ordered In0.5Ga0.5Se, freestanding sheet by PBE (remark: doubtful) => CBM depth below vacuum 4.4 eV
ordered InTe0.5Se0.5, freestanding sheet by r2SCAN+D3(BJ) (remark: doubtful) => CBM depth below vacuum 4.0 eV
CoCl2, sheet, +2% uniaxial strain in its plane, at right angles to a shortest lattice vector by PBE => CBM depth below vacuum 5.9 eV
HfSnSeS3, freestanding sheet, +2% uniaxial strain along a shortest lattice vector, other dimensions held by PBEsol => CBM depth below vacuum 6.2 eV
SnPt4Se10, freestanding sheet, +1% biaxial strain in its plane by PBEsol => CBM depth below vacuum 4.5 eV
HfS2 (hafnium disulfide), freestanding sheet by PBE => CBM depth below vacuum 5.1 eV
BAs (boron arsenide), freestanding sheet by revPBE+D3(BJ) => CBM depth below vacuum 4.1 eV
VSeTe, freestanding sheet, +3% uniaxial strain along a shortest lattice vector, other dimensions held by PBE => CBM depth below vacuum 5.0 eV
Sn2PtS4Se2, freestanding sheet by HSE06@PBE => CBM depth below vacuum 4.7 eV
ZrTi2S6, freestanding sheet by r2SCAN+rVV10 => CBM depth below vacuum 5.7 eV
Sn2ZrPtS4Se4, sheet by r2SCAN => CBM depth below vacuum 5.4 eV
MoO3, sheet by LDA => CBM depth below vacuum 7.2 eV
ordered As2Se1.5S1.5, freestanding sheet by r2SCAN+rVV10 (remark: doubtful) => CBM depth below vacuum 3.7 eV
SnO, sheet, +4% uniaxial strain in its plane, at right angles to a shortest lattice vector by PBEsol => CBM depth below vacuum 3.0 eV
AsSbSTe2, freestanding sheet by RPBE (remark: doubtful: the k-points may have missed a band edge, or a crossing of bands) => CBM depth below vacuum 4.6 eV
GeSb2Te4, sheet by rev-vdW-DF2 (remark: doubtful) => CBM depth below vacuum 4.4 eV